Calculated properties

We ran r²SCAN with hybrid band edges on the 1L-MoS2–P0.8La0.2O2.3 interface (remark: a learned potential made the glass; this method failed its lab check) and found that its electron injection barrier is 3.267 eV and its hole injection barrier is 3.674 eV.

We ran r²SCAN+rVV10 with HSE06 band edges on the tetragonal zirconia-structured ZrO2 (101)–CuZn (110) interface and found that its Schottky barrier Φn is 1.66 eV.

When the Y5Ge3–Ge (111) interface is calculated with r²SCAN with HSE06 band edges, the Schottky barrier Φn is 0.52 eV and the Schottky barrier Φp is 0.13 eV.

When C2/m CuAl(11-2) on I-42d SiO2(100) is calculated with r²SCAN+rVV10 with HSE06 band edges (remark: this method failed a lab check: a barrier's change between two metals on one substrate), the Schottky barrier Φn is 3.06 eV and the Schottky barrier Φp is 4.77 eV.